Cu3AsSe4 (space group I-42m), V substituting for Cu (site 2 of 2), 6.67% V; HSE06 (remark: doubtful: the run may have ended in a false, metastable or unconverged electronic or spin state); density of states within about 0.4 eV of the Fermi level 0.203 states/eV per atom
rhombohedral CuIn4Pt2 (space group R-3m), Pd_Pt center, 1 of 8 replaced; HISS; density of states within about 0.4 eV of the Fermi level 0.368 states/eV per atom
orthorhombic Al4Mo11Nb (space group Amm2); r2SCAN+SOC; density of states within about 0.4 eV of the Fermi level 0.397 states/eV per atom
triclinic Mo2NbS10Ta2 (space group P1); HSE06+D3(BJ); density of states within about 0.4 eV of the Fermi level 0.252 states/eV per atom